Relaxed structures from a DFT study of these cases:
- interstitial Re in CoSi2 (Fm-3m)
- Re on Co's site in CoSi2 (Fm-3m)
- Re on Si's site in CoSi2 (Fm-3m)
- interstitial Re next to a vacancy of Co in CoSi2 (Fm-3m)

They can include metastable forms and reference structures, such as a clean host or a free molecule. Learned potentials proposed many of the starting structures, and made any amorphous part.

A periodic cell (Co63ReSi128), relaxed in r2SCAN:
192
Lattice="0 10.632 10.632 10.632 0 10.632 10.632 10.632 0" pbc="T T T"
Co 2.633 2.633 0
Si 1.347 1.322 1.322
Si 3.974 3.976 1.325
Si 6.628 6.61 1.337
Si 9.272 9.154 1.478
Co 2.633 0 2.633
Co 0.034 2.638 2.638
Co 5.31 2.659 2.659
Co 2.655 5.316 2.659
Co 5.286 7.941 2.691
Si 3.974 1.325 3.976
Si 1.328 3.987 3.987
Si 3.985 3.989 3.989
Si 6.646 3.984 3.984
Si 3.968 6.625 4.006
Si 6.652 6.635 3.997
Si 9.319 6.646 3.986
Si 6.628 9.295 4.022
Si 9.292 9.308 4.022
Si 11.973 9.303 4.01
Si 9.292 11.956 4.022
Si 11.973 11.96 4.01
Co 2.655 2.659 5.316
Co 0.003 5.316 5.316
Co 5.319 5.316 5.316
Co 2.655 7.973 5.316
Co 7.98 7.97 5.32
Co 13.287 7.973 5.316
Co 5.304 10.632 5.336
Co 10.631 10.632 5.321
Co 7.98 13.294 5.32
Si 6.628 1.337 6.61
Si 3.968 4.006 6.625
Si 6.652 3.997 6.635
Si 9.319 3.986 6.646
Si 1.328 6.645 6.645
Si 3.985 6.643 6.643
Si 6.646 6.648 6.648
Si 9.31 6.647 6.647
Si 11.96 6.647 6.647
Si 14.611 9.305 6.634
Si 14.611 11.959 6.634
Si 9.31 14.617 6.647
Si 11.96 14.617 6.647
Si 3.974 9.307 6.656
Si 6.646 9.3 6.654
Si 9.304 9.301 6.656
Si 11.968 9.307 6.652
Si 6.646 11.964 6.654
Si 9.304 11.963 6.656
Si 11.968 11.957 6.652
Co 5.286 2.691 7.941
Co 2.655 5.316 7.973
Co 7.98 5.32 7.97
Co 13.287 5.316 7.973
Co 0.034 7.994 7.994
Co 5.31 7.973 7.973
Co 10.639 7.977 7.977
Co 2.633 10.632 7.999
Co 7.974 10.632 7.976
Co 13.305 10.632 7.986
Co 18.561 10.632 7.956
Co 10.639 13.287 7.977
Co 7.98 15.944 7.97
Si 9.272 1.478 9.154
Si 17.207 9.212 9.212
Si 17.207 12.052 9.212
Si 6.628 4.022 9.295
Si 9.292 4.022 9.308
Si 11.973 4.01 9.303
Si 14.611 6.634 9.305
Si 3.974 6.656 9.307
Si 6.646 6.654 9.3
Si 9.304 6.656 9.301
Si 11.968 6.652 9.307
Si 1.347 9.31 9.31
Si 4 9.3 9.3
Si 6.645 9.302 9.302
Si 9.304 9.305 9.305
Si 11.965 9.304 9.304
Si 14.63 9.309 9.309
Si 4 11.964 9.3
Si 6.645 11.962 9.302
Si 9.304 11.959 9.305
Si 11.965 11.959 9.304
Si 14.63 11.955 9.309
Si 6.646 14.61 9.3
Si 9.304 14.608 9.301
Si 11.968 14.612 9.307
Si 14.611 14.63 9.305
Si 9.292 17.242 9.308
Si 11.973 17.254 9.303
Co 5.304 5.336 10.632
Co 10.631 5.321 10.632
Co 2.633 7.999 10.632
Co 7.974 7.976 10.632
Co 13.305 7.986 10.632
Co 18.561 7.956 10.632
Co 5.318 10.632 10.632
Co 10.637 10.632 10.632
Co 16.053 10.632 10.632
Re 18.802 10.632 10.632
Co 7.974 13.288 10.632
Co 13.305 13.278 10.632
Co 18.561 13.308 10.632
Co 5.304 15.928 10.632
Co 10.631 15.943 10.632
Si 9.292 4.022 11.956
Si 11.973 4.01 11.96
Si 14.611 6.634 11.959
Si 6.646 6.654 11.964
Si 9.304 6.656 11.963
Si 11.968 6.652 11.957
Si 4 9.3 11.964
Si 6.645 9.302 11.962
Si 9.304 9.305 11.959
Si 11.965 9.304 11.959
Si 14.63 9.309 11.955
Si 4 11.964 11.964
Si 6.645 11.962 11.962
Si 9.304 11.959 11.959
Si 11.965 11.959 11.959
Si 14.63 11.955 11.955
Si 6.646 14.61 11.964
Si 9.304 14.608 11.963
Si 11.968 14.612 11.957
Si 14.611 14.63 11.959
Si 17.26 14.654 11.969
Si 9.292 17.242 11.956
Si 11.973 17.254 11.96
Si 14.606 17.288 11.957
Si 11.979 19.942 11.954
Si 17.207 9.212 12.052
Si 17.207 12.052 12.052
Si 19.904 12.11 12.11
Co 7.98 5.32 13.294
Co 10.639 7.977 13.287
Co 7.974 10.632 13.288
Co 13.305 10.632 13.278
Co 18.561 10.632 13.308
Co 10.639 13.287 13.287
Co 15.918 13.322 13.322
Co 7.98 15.944 13.294
Co 13.287 15.948 13.291
Co 10.666 18.626 13.27
Co 15.942 18.605 13.291
Si 9.31 6.647 14.617
Si 11.96 6.647 14.617
Si 6.646 9.3 14.61
Si 9.304 9.301 14.608
Si 11.968 9.307 14.612
Si 14.611 9.305 14.63
Si 6.646 11.964 14.61
Si 9.304 11.963 14.608
Si 11.968 11.957 14.612
Si 14.611 11.959 14.63
Si 9.31 14.617 14.617
Si 11.96 14.617 14.617
Si 14.6 14.638 14.638
Si 17.284 14.629 14.629
Si 19.951 14.618 14.618
Si 11.96 17.277 14.619
Si 14.617 17.275 14.621
Si 17.278 17.28 14.616
Si 14.606 19.939 14.608
Si 17.26 11.969 14.654
Co 7.98 7.97 15.944
Co 5.304 10.632 15.928
Co 10.631 10.632 15.943
Co 7.98 13.294 15.944
Co 13.287 13.291 15.948
Co 10.635 15.948 15.948
Co 15.951 15.948 15.948
Si 9.292 9.308 17.242
Si 9.292 11.956 17.242
Si 17.26 19.926 17.242
Si 11.973 9.303 17.254
Si 11.973 11.96 17.254
Si 14.606 11.957 17.288
Si 11.96 14.619 17.277
Si 14.617 14.621 17.275
Si 17.278 14.616 17.28
Si 14.6 17.257 17.257
Si 17.284 17.267 17.267
Si 19.951 17.278 17.278
Co 10.666 13.27 18.626
Co 15.942 13.291 18.605
Co 15.918 18.573 18.573
Si 19.904 19.786 19.786
Si 11.979 11.954 19.942
Si 14.606 14.608 19.939
Si 17.26 17.242 19.926
